Simulation summary

4H-carborundum [P63mc], substitutional Au impurity at the Si site (Au_{Si}), hexagonal Si site, spin moment 2 μB in charge state -1 and 1 μB in charge state -2 by HSE06 (remark: such values missed their lab check) → relaxation energy in charge state -1, from the equilibrium geometry of charge state -2 0.27 eV, Huang–Rhys factor in charge state -1, starting from the geometry of charge state -2 5.8, effective mode energy in charge state -1, one-dimensional -1/-2 configuration coordinate 35 meV, relaxation energy in charge state -2, from the equilibrium geometry of charge state -1 0.26 eV, Huang–Rhys factor in charge state -2, starting from the geometry of charge state -1 5.7, effective mode energy in charge state -2, one-dimensional -1/-2 configuration coordinate 35 meV
monolayer GeSe in the SnS structure, in a form with the polar displacement turned along the zigzag axis, on the polar form's lattice by LDA (remark: not checked against measurements) → ΔE vs. the polar structure 19.87 meV per 4-atom cell
NiSi (nickel monosilicide) [Pnma], substrate-free layer, 0.84 nm thick, parallel to the (001) plane, 12 atomic planes, both surfaces ending in Si 0.59 Å above the adjacent Ni plane as cut, ordered F overlayer adsorbed on the upper surface at a coverage of 5.9 atoms nm⁻² by r²SCAN (remark: this method missed its lab check on elements' work functions) → average work function of the top and bottom surfaces 5.15 eV
CdS (cadmium monosulfide) [P63mc], (10-10) inversion domain boundary with the IDB* structure, laterally displaced from the ideal geometry, in-plane biaxial strain ε = −2%, periodic faults 30 Å apart by r²SCAN (remark: not checked against measurements) → calculated energy gap Eg of the pristine crystal (no fault) 1.634 eV